DFT results

crystal	case	theory	remark	result
amorphous As2Se3	reaction Se-Se + HF → Se-F + H-Se of one molecule with one Se-Se bond, at one 2.37 Å bond picked as typical, with the attacked Se bonded to 1 Se and 1 As, and the leaving Se to 1 Se and 1 As at an angle of 90° to the bond	PBE0-D3(BJ) on r2SCAN+rVV10 geometries	barely checked against measurements; a learned potential made the glass; other bonds change too; probably about 0.2 eV too low, to judge by coupled cluster on molecules	transition-state energy (relative to the free gas and the empty glass) 1.95 eV; activation barrier (from the molecule's lowest state beside the bond) 2.20 eV
(101) surface of α-cristobalite SiO₂ with 4.9 Q³ silanols per nm²	reaction O-W(NtBu)2(NMe2)* + H → O-W(NtBu)2* + HNMe2 (ligand's removal by a hydrogen atom; following O-H* + W(NtBu)2(NMe2)2 → O-W(NtBu)2(NMe2)* + HNMe2; the grafted W is bonded to one O of the surface), slab area 1.63 nm² per cell	HSE06-D3(BJ)//r2SCAN+rVV10	not checked against measurements	transition-state energy (relative to the separated reactants) -0.32 eV; reverse barrier (from the adsorbed products) 1.43 eV; overall barrier (largest rise from any state to a later one, desorption included) 1.47 eV
GeSe₂ (amorphous)	reaction Ge-Se + NH3 → Ge-NH2 + H-Se of one molecule with one Ge-Se bond, average of 3 typical bonds	r2SCAN+rVV10	barely checked against measurements; a learned potential made the glass; probably about 0.2 eV too low, to judge by coupled cluster on molecules; a higher saddle may lie on the way; at some sites a higher saddle may lie on the way	transition-state energy (relative to the free gas and the empty glass) 1.20 eV; activation barrier (from the molecule's lowest state beside the bond) 1.29 eV
bare Ge(100) showing the p(2×2) buckled-dimer structure	reaction Ti(NMe2)4 → Ti(NMe2)3* + NMe2* (dissociative adsorption), periodic surface cell, 1.28 nm²	RPBE//r2SCAN+rVV10	r2SCAN+rVV10 missed its lab check on barriers; a higher saddle may lie on the way; the saddle covers only a later part of the step	transition-state energy (relative to the separated reactants) 0.69 eV
amorphous porous organosilicate (SiCOH) with a 2:3 molar ratio of methyl groups to silicon (Si₂₇C₁₈O₄₅H₅₄ structural model)	reaction Si-CH3 + CH3OH → Si-OCH3 + CH4 of one molecule with one Si-CH3 bond, site selected as typical, Si–C distance 1.84 Å, first shell of 3 O and 1 C for the attacked Si, 3 H and 1 Si for the leaving C, Si–C–neighbor angles 111°, 111°, 111°	r2SCAN+rVV10	barely checked against measurements; the glass is a bond-switching model; probably about 0.2 eV too low, to judge by coupled cluster on molecules	transition-state energy (relative to the free gas and the empty glass) 1.63 eV; activation barrier (from the molecule's lowest state beside the bond) 2.12 eV
Si₃₀C₁₀O₅₅H₃₀ supercell representing OSG (SiCOH) with 1 terminal methyl per 3 Si	reaction Si-CH3 + CH3OH → Si-OCH3 + CH4 of one molecule with one Si-CH3 bond, lowest value found among bonds of this type	PBE0-D3(BJ) on r2SCAN+rVV10 geometries	barely checked against measurements; the glass is a bond-switching model; probably about 0.2 eV too low, to judge by coupled cluster on molecules	transition-state energy (relative to the free gas and the empty glass) 1.35 eV
amorphous Si₂N₂O terminated with 1.7 NH₂, 3.4 OH and 3.4 NH groups per nm²	etch step (*NH)2(*O)Si(OH) + HF(g) + NH3(g) → (*NH)(*O)SiF(OH) + *NH2 + NH3(g) (HF breaking the Si-N back bond, with NH3 as the proton's relay), Si center, neighbors before reaction O (1.62 Å), O (1.66 Å), N (1.70 Å) and N (1.73 Å), scission of the 1.73 Å bond, 1.18 nm² cell	rev-vdW-DF2//r2SCAN+rVV10	r2SCAN+rVV10 missed its lab check on barriers; a higher saddle may lie on the way; its edge-sharing tetrahedra may be unusually reactive; one patch of a glass that a learned potential made; one site of one small amorphous model; the surface is metastable, as it has a lower form	transition-state energy (relative to the separated reactants) -0.60 eV; reverse barrier (from the adsorbed products) 0.64 eV
SiOCN (amorphous, 11 at% H, model formula Si₄₀O₄₀N₁₈C₁₀H₁₄)	reaction Si-C + H2S → Si-SH + H-C of one molecule with one Si-C bond, at a representative 1.88 Å Si–C bond, attacked Si coordinated by 2 O, 1 N and 1 C, leaving C by 2 H and 2 Si at 106°, 106° and 129° to the bond	rev-vdW-DF2 on r2SCAN+rVV10 geometries	barely checked against measurements; the glass is a bond-switching model; probably about 0.2 eV too low, to judge by coupled cluster on molecules	transition-state energy (relative to the free gas and the empty glass) 2.45 eV; activation barrier (from the molecule's lowest state beside the bond) 1.93 eV
Nb₂O₅ (amorphous)	reaction Nb-O + H2S → Nb-SH + H-O of one molecule with one Nb-O bond, for one 3.39 Å Nb–O bond chosen for its low-energy transition state, attacked Nb coordinated by 5 O, leaving O by 2 Nb, Nb–O–Nb angles 113° and 134° to that bond	PBE0-D3(BJ) on r2SCAN+rVV10 geometries	barely checked against measurements; a learned potential made the glass; other bonds change too; probably about 0.2 eV too low, to judge by coupled cluster on molecules; the search is unsure in glasses with a metal; the attacked bond doesn't fully break; a higher saddle may lie on the way; counted from a lower form of the glass	transition-state energy (relative to the free gas and the empty glass) -0.08 eV
GeSe (amorphous)	reaction Ge-Ge + H2 → Ge-H + H-Ge of one molecule with one Ge-Ge bond, for a typical Ge–Ge bond of 2.55 Å, with 2 Se and 2 Ge neighbors on the attacked atom and 3 Se and 1 Ge on the leaving atom, whose other bonds make angles of 105°, 115° and 132° with this bond	rev-vdW-DF2 on r2SCAN+rVV10 geometries	barely checked against measurements; a learned potential made the glass; other bonds change too; probably about 0.2 eV too low, to judge by coupled cluster on molecules; includes a lasting rearrangement of the glass; a higher saddle may lie on the way	transition-state energy (relative to the free gas and the empty glass) 1.32 eV